DFT results

| Crystal | Space group | Theory | Result |
|---|---|---|---|
| orthorhombic LaAgZn$_{2}$Al | No. 44 | r²SCAN | Al-site V$_{zz}$ 0.59 ×10²¹ V/m²; η of the EFG at Al 0.23; Al quadrupolar coupling magnitude 2.11 MHz; highest ν$_{NQR}$(Al) 0.626 MHz |
| tetragonal Sr$_{2}$AuGa$_{3}$Al$_{4}$ | No. 115 | r²SCAN | Sr-site V$_{zz}$ -1.56 ×10²¹ V/m²; η of the EFG at Sr 0.64; Sr quadrupolar coupling magnitude 11.5 MHz; highest ν$_{NQR}$(Sr) 1.85 MHz |
| orthorhombic Tl$_{3}$CoBr$_{6}$ | No. 36 | r²SCAN+U+rVV10 | Co-site V$_{zz}$ 1.33 ×10²¹ V/m²; η of the EFG at Co 0.16; Co quadrupolar coupling magnitude 13.5 MHz; highest ν$_{NQR}$(Co) 2.89 MHz |
| hexagonal Li$_{2}$TaNbO$_{4}$ | No. 187 | r²SCAN | Li-site V$_{zz}$ 0.032 ×10²¹ V/m²; η of the EFG at Li 0.00; Li quadrupolar coupling magnitude 0.031 MHz; highest ν$_{NQR}$(Li) 0.015 MHz; Ta-site V$_{zz}$ 15.0 ×10²¹ V/m²; η of the EFG at Ta 0.00 |
| monoclinic C$_{7}$H$_{5}$CdN$_{3}$S$_{2}$ | No. 14 | r²SCAN+rVV10 | Cd-site V$_{zz}$ 6.33 ×10²¹ V/m²; η of the EFG at Cd 0.60 |
| orthorhombic Zr$_{6}$Ru$_{5}$Pd | No. 71 | r²SCAN | Pd-site V$_{zz}$ 1.42 ×10²¹ V/m²; η of the EFG at Pd 0.41; Pd quadrupolar coupling magnitude 22.7 MHz; highest ν$_{NQR}$(Pd) 6.61 MHz |
| CoGaAlO4 | P4122 | r²SCAN+U | Co-site V$_{zz}$ -11.8 ×10²¹ V/m²; η of the EFG at Co 0.44; Co quadrupolar coupling magnitude 120 MHz; highest ν$_{NQR}$(Co) 25.1 MHz; Ga-site V$_{zz}$ 1.92 ×10²¹ V/m²; η of the EFG at Ga 0.32 |
| tetragonal LaRhPO | No. 129 | r²SCAN | P-site V$_{zz}$ -2.37 ×10²¹ V/m²; η of the EFG at P 0.00; O-site V$_{zz}$ 1.05 ×10²¹ V/m²; η of the EFG at O 0.00; O quadrupolar coupling magnitude 0.648 MHz; highest ν$_{NQR}$(O) 0.194 MHz |
| trigonal CaRh$_{2}$P$_{2}$ | No. 164 | r²SCAN | Ca-site V$_{zz}$ -0.28 ×10²¹ V/m²; η of the EFG at Ca 0.00; Ca quadrupolar coupling magnitude 0.280 MHz; highest ν$_{NQR}$(Ca) 0.060 MHz; Rh-site V$_{zz}$ 1.59 ×10²¹ V/m²; η of the EFG at Rh 0.00 |
| rhombohedral Ba$_{2}$LaPd$_{9}$ | No. 166 | r²SCAN | Ba-site V$_{zz}$ -0.51 ×10²¹ V/m²; η of the EFG at Ba 0.00; Ba quadrupolar coupling magnitude 2.93 MHz; highest ν$_{NQR}$(Ba) 1.47 MHz; La-site V$_{zz}$ 14.6 ×10²¹ V/m²; η of the EFG at La 0.00 |
| tetragonal Rh$_{5}$Zn$_{4}$Sn | No. 123 | r²SCAN | Sn-site V$_{zz}$ -3.11 ×10²¹ V/m²; η of the EFG at Sn 0.00 |
| orthorhombic AcCuTh$_{2}$N$_{4}$ | No. 63 | r²SCAN | Cu-site V$_{zz}$ -5.30 ×10²¹ V/m²; η of the EFG at Cu 0.90; Cu quadrupolar coupling magnitude 28.2 MHz; highest ν$_{NQR}$(Cu) 15.9 MHz; Ac-site V$_{zz}$ 16.7 ×10²¹ V/m²; η of the EFG at Ac 0.62 |
| monoclinic TlPrP$_{2}$S$_{7}$ | No. 14 | r²SCAN+rVV10 | Tl-site V$_{zz}$ -2.94 ×10²¹ V/m²; η of the EFG at Tl 0.91 |
| rhombohedral Sc$_{3}$GaO$_{6}$ | No. 148 | r²SCAN | Sc-site V$_{zz}$ -3.20 ×10²¹ V/m²; η of the EFG at Sc 0.55; Sc quadrupolar coupling magnitude 17.0 MHz; highest ν$_{NQR}$(Sc) 3.53 MHz |
| MnGa2Se2S2 | C2 | r²SCAN | S-site V$_{zz}$ -10.1 ×10²¹ V/m²; η of the EFG at S 0.70; S quadrupolar coupling magnitude 17.0 MHz; highest ν$_{NQR}$(S) 9.16 MHz |
| La3Y2Au3 | Immm | r²SCAN | Y-site V$_{zz}$ 8.31 ×10²¹ V/m²; η of the EFG at Y 0.19 |
| monoclinic NaTiCl$_{2}$F$_{2}$ | No. 15 | r²SCAN+U | Na-site V$_{zz}$ 0.78 ×10²¹ V/m²; η of the EFG at Na 0.87; Na quadrupolar coupling magnitude 1.95 MHz; highest ν$_{NQR}$(Na) 1.09 MHz; Ti-site V$_{zz}$ -2.48 ×10²¹ V/m²; η of the EFG at Ti 0.16 |
| tetragonal Tl$_{2}$AsOF$_{5}$ | No. 107 | r²SCAN+rVV10 | O-site V$_{zz}$ 14.5 ×10²¹ V/m²; η of the EFG at O 0.00; O quadrupolar coupling magnitude 8.96 MHz; highest ν$_{NQR}$(O) 2.69 MHz |
| Mn3ZnCN | P-3m1 | r²SCAN | Zn-site V$_{zz}$ -4.82 ×10²¹ V/m²; η of the EFG at Zn 0.00; Zn quadrupolar coupling magnitude 14.2 MHz; highest ν$_{NQR}$(Zn) 4.26 MHz; C-site V$_{zz}$ 0.48 ×10²¹ V/m²; η of the EFG at C 0.70 |
| monoclinic Tl$_{3}$MoBr$_{7}$ | No. 8 | r²SCAN+U+rVV10 | Mo-site V$_{zz}$ 1.69 ×10²¹ V/m²; η of the EFG at Mo 0.06; Mo quadrupolar coupling magnitude 0.899 MHz; highest ν$_{NQR}$(Mo) 0.269 MHz |
| triclinic Bi$_{25}$GaO$_{39}$ | No. 1 | r²SCAN | Ga-site V$_{zz}$ -1.93 ×10²¹ V/m²; η of the EFG at Ga 0.34; Ga quadrupolar coupling magnitude 7.96 MHz; highest ν$_{NQR}$(Ga) 4.06 MHz |
| tetragonal Y$_{2}$NbFeSi$_{2}$ | No. 115 | r²SCAN | Fe-site V$_{zz}$ 4.10 ×10²¹ V/m²; η of the EFG at Fe 0.00; Si-site V$_{zz}$ 2.08 ×10²¹ V/m²; η of the EFG at Si 0.85 |
| monoclinic Na$_{2}$CuPdBr$_{6}$ | No. 14 | r²SCAN+U+rVV10 | Na-site V$_{zz}$ -0.24 ×10²¹ V/m²; η of the EFG at Na 0.99; Na quadrupolar coupling magnitude 0.602 MHz; highest ν$_{NQR}$(Na) 0.347 MHz; Cu-site V$_{zz}$ -1.92 ×10²¹ V/m²; η of the EFG at Cu 0.31 |
| orthorhombic WCo$_{3}$ | No. 59 | r²SCAN | W-site V$_{zz}$ -4.51 ×10²¹ V/m²; η of the EFG at W 0.73 |
| tetragonal LaMgGe$_{2}$ | No. 141 | r²SCAN | La-site V$_{zz}$ 0.17 ×10²¹ V/m²; η of the EFG at La 0.39; La quadrupolar coupling magnitude 0.824 MHz; highest ν$_{NQR}$(La) 0.174 MHz; Mg-site V$_{zz}$ 0.24 ×10²¹ V/m²; η of the EFG at Mg 0.76 |
| caesium silver bismuth chloride double perovskite | No. 225 | r²SCAN+rVV10 | Cs-site V$_{zz}$ 0.00 ×10²¹ V/m²; Ag-site V$_{zz}$ 0.00 ×10²¹ V/m²; Bi-site V$_{zz}$ 0.00 ×10²¹ V/m²; Cl-site V$_{zz}$ 11.7 ×10²¹ V/m²; η of the EFG at Cl 0.00; Cl quadrupolar coupling magnitude 23.2 MHz |
| hexagonal Ca$_{2}$PdSi$_{3}$ | No. 191 | r²SCAN | Pd-site V$_{zz}$ 18.0 ×10²¹ V/m²; η of the EFG at Pd 0.00; Pd quadrupolar coupling magnitude 287 MHz; highest ν$_{NQR}$(Pd) 86.0 MHz; Si-site V$_{zz}$ -2.39 ×10²¹ V/m²; η of the EFG at Si 0.47 |
| monoclinic CdReO$_{4}$Br | No. 12 | r²SCAN | Br-site V$_{zz}$ -23.5 ×10²¹ V/m²; η of the EFG at Br 0.23; Br quadrupolar coupling magnitude 176 MHz; highest ν$_{NQR}$(Br) 88.6 MHz |
| monoclinic Cu$_{2}$ZrSe$_{3}$ | No. 11 | r²SCAN+rVV10 | Zr-site V$_{zz}$ 2.90 ×10²¹ V/m²; η of the EFG at Zr 0.33; Zr quadrupolar coupling magnitude 12.3 MHz; highest ν$_{NQR}$(Zr) 3.62 MHz |
| monoclinic Cs$_{2}$Ca$_{3}$(SO$_{4}$)$_{4}$ | No. 14 | r²SCAN | Cs-site V$_{zz}$ 7.63 ×10²¹ V/m²; η of the EFG at Cs 0.81; Cs quadrupolar coupling magnitude 0.633 MHz; highest ν$_{NQR}$(Cs) 0.126 MHz |
| C4H8I2N4Zn | P21/c | r²SCAN+rVV10 | Zn-site V$_{zz}$ 1.12 ×10²¹ V/m²; η of the EFG at Zn 0.64; Zn quadrupolar coupling magnitude 3.30 MHz; highest ν$_{NQR}$(Zn) 0.926 MHz |
| tetragonal Y$_{2}$IrAgC | No. 123 | r²SCAN | Y-site V$_{zz}$ -13.7 ×10²¹ V/m²; η of the EFG at Y 0.57; Ag-site V$_{zz}$ -4.69 ×10²¹ V/m²; η of the EFG at Ag 0.00; C-site V$_{zz}$ -3.55 ×10²¹ V/m²; η of the EFG at C 0.00 |